First-principles data

With r2SCAN molecular dynamics, we obtain for one impact of a neutral 35 eV Ar atom on a-SiO2 bearing 4.1 Si–CH3 groups per nm² (normal-incidence trajectory aimed 0.1 Å off the centre of the widest gap between topmost atoms, 1.83 Å from O 1.7 Å below the top and 1.53 Å from O 2.5 Å below the top, slab at 0 K) (remark: the total energy wasn't well conserved; one trajectory, not a mean; a learned potential made the glass) an energy of the most energetic O recoil in the target of 10.00 eV, an energy of the most energetic Si recoil in the target of 2.07 eV, an energy of the most energetic C recoil in the target of 0.44 eV and an energy of the most energetic H recoil in the target of 0.34 eV.